Computed values

compound & system & method & remark & result \\
\hline
gaseous chd & chd: 1,3-cyclohexadiene & PBE0-D3(BJ) & - & dipole moment μ 0.52 D; HOMO energy (E$_{HOMO}$) -6.15 eV; calculated HOMO-LUMO gap 5.41 eV; vibrational energy at 0 K 322.1 kJ/mol; standard molar entropy at 298 K 302 J/(mol K) \\
Cu$_2$O(100) with 5.6×10¹⁴ cm⁻² bridging OH (copper native oxide model) & tetrakis(dimethylamido)hafnium adsorbed on a full inhibitor layer of 3-hexyne (bound by hexyne + H* → C6H11*; 2.8 per nm²), A = 1.43 nm² per cell & HSE06-D3(BJ)//r²SCAN+rVV10 & not checked against measurements & molecular ΔE$_{ads}$ (negative for binding) -0.60 eV \\